First-principles data

the hexagonal Nb4AlC3(0001)/TaN(11-20) (P-62m) interface was studied in r2SCAN+rVV10, where its contact potential difference Φ(Nb4AlC3) − Φ(TaN) equals -0.50 eV.
the tetragonal NbP(001)/MgCu2-type YPt2(100) interface was studied in r2SCAN+rVV10, where its contact potential difference Φ(NbP) − Φ(YPt2) equals 0.61 eV.
Within r2SCAN+rVV10, Im-3m Ir3Ge7(100) on I41/amd Mo2N(001) (remark: the work of separation and contact potential missed their lab checks) is found to have a contact potential difference Φ(Ir3Ge7) − Φ(Mo2N) of 0.65 eV.
the δ-TaNi3(100)/cubic SrMg(111) interface was studied in r2SCAN+rVV10 (remark: the work of separation and contact potential missed their lab checks), where its contact potential difference Φ(TaNi3) − Φ(SrMg) equals 1.76 eV.
the hexagonal NiAs(10-10)/cubic Pd16S7(110) interface was studied in r2SCAN+rVV10 (remark: the work of separation and contact potential missed their lab checks), where its contact potential difference Φ(NiAs) − Φ(Pd16S7) equals 0.02 eV.
Within r2SCAN+rVV10, P63/mmc Zr(0001) on P-62m TaN(11-20) is found to have a contact potential difference Φ(Zr) − Φ(TaN) of -0.67 eV.
the Cu3Au-type HfIr3(100)/hexagonal MoN(10-10) interface was studied in r2SCAN+rVV10 (remark: the work of separation and contact potential missed their lab checks), where its contact potential difference Φ(HfIr3) − Φ(MoN) equals 0.35 eV.
Pnma TiB(001) on Pm-3m YMg(100) was studied in r2SCAN+rVV10 (remark: the work of separation and contact potential missed their lab checks), where its contact potential difference Φ(TiB) − Φ(YMg) equals 0.61 eV.
Within r2SCAN+rVV10, the TaN(11-20) (P-62m)/tetragonal Sn(101) interface is found to have a contact potential difference Φ(TaN) − Φ(Sn) of 0.93 eV.
Within r2SCAN+rVV10, the MgCu2-type ZrW2(100)/pyrochlore Bi2Ru2O7(100) interface (remark: the work of separation missed its lab check) is found to have a contact potential difference Φ(ZrW2) − Φ(Bi2Ru2O7) of -0.63 eV.
the hexagonal Mg(0001)/TaN(11-20) (P-62m) interface was studied in r2SCAN+rVV10, where its contact potential difference Φ(Mg) − Φ(TaN) equals -1.25 eV.